First-principles data

## low-cristobalite SiO$_{2}$(101) carrying 4.9 single silanol (≡Si–OH) sites per nm², etch step (*CH2)SiF2(CH3) + H2O(g) → *CH3 + SiF2(CH3)(OH)(g) (H2O breaking the last Si-C back bond), periodic slab with a lateral area of 1.63 nm²
transition-state theory on HSE06-D3(BJ)//r²SCAN+rVV10 results
remark: r2SCAN+rVV10 missed its lab check on barriers
log10(r/s⁻¹) for barrier crossing per vacant site from the gas at 1 Torr and 25 °C: -26.2
log10(r/s⁻¹) for barrier crossing per vacant site from the gas at 1 Torr and 250 °C: -14.4
log10(r/s⁻¹) for barrier crossing per vacant site from the gas at 1 Torr and 600 °C: -8.0
log10 of the rate constant in s⁻¹ for reaction from the adsorbed state at 25 °C: -26.0
log10 of the rate constant in s⁻¹ for reaction from the adsorbed state at 250 °C: -9.7
log10 of the rate constant in s⁻¹ for reaction from the adsorbed state at 600 °C: -1.0

## Si(111) capped by a monolayer of H, one on each topmost Si, etch step (*Si)SiF3 + HF(g) → *SiH + SiF4(g) (HF breaking the last Si-Si back bond; once the site has reacted with 2 HF), lateral cell area of 1.15 nm²
transition-state theory on ωB97M-V//r²SCAN+rVV10 results
remark: r2SCAN+rVV10 missed its lab check on barriers
log10(rate/s⁻¹) per free site, from the gas at 1 Torr and 25 °C: -22.1
log10(rate/s⁻¹) per free site, from the gas at 1 Torr and 250 °C: -11.6
log10(rate/s⁻¹) per free site, from the gas at 1 Torr and 600 °C: -5.8
log10 of the rate constant (s⁻¹) from the adsorbed state at 25 °C: -16.2
log10 of the rate constant (s⁻¹) from the adsorbed state at 250 °C: -4.4